Within r²SCAN+SOC, a neutral B interstitial in MgRh3B (Amm2) (30-atom cell) is found to have an electronic DOS in a window of about ±0.4 eV centered on the Fermi energy of 0.569 states/eV per atom.

Within PET-MAD-S 1.6 (machine-learned potential), the (110) surface of Ba5Ag (P4/mmm) (8.8 Å film) is found to have a surface energy per unit area of 0.32 J/m2.

Within HSE06, the point defect N(i) (q = 0) in trigonal Ti3Ta3C4Si2 (P-3m1, No. 164) (periodic cell with 48 atoms) is found to have an electronic DOS in a window of about ±0.4 eV centered on the Fermi energy of 0.263 states/eV per atom.

Within r²SCAN+SOC, the point defect Cd(Au) in tetragonal Ca2Pd3AuSi4 (calcium palladium gold silicide) (P-4m2, No. 115) (1 out of 4) is found to have an electronic DOS in a window of about ±0.4 eV centered on the Fermi energy of 0.429 states/eV per atom.

The (100) surface of Nb2Ti3C5 (C2/m) (17.8 Å film) was studied in PET-OMAD-S (machine-learned potential), where its surface energy per unit area equals 3.94 J/m2.

Within r²SCAN, the tetragonal Al5P4Sb(100) surface (I-4, No. 82) (13.3 Å slab) is found to have a surface energy per unit area of 1.47 J/m2.

cubic MgNbCo2 intermetallic (Fm-3m, No. 225) was studied in HISS, where its net spin moment equals 0.65 Bohr magnetons per atom.

Within HSE06, the point defect S(P) (site 3 of 4) in rhombohedral InAl6P4As3 (R3m, No. 160) (1 out of 12) (remark: doubtful: it includes the strain energy of another functional's geometry) is found to have an energy of substitution of 0.75 eV.